Calculated properties

crystal; space group; theory; result
Sc3AsS; Pnma; r2SCAN; "⟨γ⟩_Wulff 1.12 J m⁻²; Wulff area ratio A_{hkl}/A_total for the dominant form 30 %; equilibrium morphology flatness 1.075; degree of elongation of the equilibrium particle shape 1; Wulff shape sphericity Ψ 0.95; formation energy E_f of 5 nm NPs -1.333 eV atom⁻¹"
yttrium scandium oxide (YSc₃O₆); Ia3̄, #206; r2SCAN; "⟨γ⟩_Wulff 1.07 J m⁻²; Wulff area ratio A_{hkl}/A_total for the dominant form 100 %; equilibrium morphology flatness 1; degree of elongation of the equilibrium particle shape 1; Wulff shape sphericity Ψ 0.846; formation energy E_f of 5 nm NPs -3.710 eV atom⁻¹"
BaCu2Se2; Pnma; r2SCAN+rVV10; "⟨γ⟩_Wulff 0.698 J m⁻²; Wulff area ratio A_{hkl}/A_total for the dominant form 28 %; equilibrium morphology flatness 1.08; degree of elongation of the equilibrium particle shape 1.07; Wulff shape sphericity Ψ 0.94; formation energy E_f of 5 nm NPs -0.944 eV atom⁻¹"
Mg2HgS3; Cmc21; r2SCAN+rVV10; "⟨γ⟩_Wulff 0.62 J m⁻²; equilibrium morphology flatness 1.01; formation energy E_f of 5 nm NPs -1.041 eV atom⁻¹"
V5Ge; P42/mmc; r2SCAN; "⟨γ⟩_Wulff 2.456 J m⁻²; equilibrium morphology flatness 1.01; degree of elongation of the equilibrium particle shape 1; Wulff shape sphericity Ψ 0.97; formation energy E_f of 5 nm NPs -0.023 eV atom⁻¹"
BaZn(SeO3)2; P21/c; r2SCAN; "⟨γ⟩_Wulff 0.32 J m⁻²; Wulff area ratio A_{hkl}/A_total for the dominant form 56 %; equilibrium morphology flatness 1.17; degree of elongation of the equilibrium particle shape 1.71; Wulff shape sphericity Ψ 0.846; formation energy E_f of 5 nm NPs -1.542 eV atom⁻¹"
Ta-In compound Ta₃In; Pm3̄n, #223; r2SCAN+rVV10; "⟨γ⟩_Wulff 2.33 J m⁻²; equilibrium morphology flatness 1; degree of elongation of the equilibrium particle shape 1; Wulff shape sphericity Ψ 0.97; formation energy E_f of 5 nm NPs 0.395 eV atom⁻¹"
calcium europium nitride (CaEuN₂); C2/m, #12; r2SCAN+rVV10; "⟨γ⟩_Wulff 0.932 J m⁻²; Wulff area ratio A_{hkl}/A_total for the dominant form 52 %; equilibrium morphology flatness 1.19; degree of elongation of the equilibrium particle shape 1.01; Wulff shape sphericity Ψ 0.88; formation energy E_f of 5 nm NPs -0.893 eV atom⁻¹"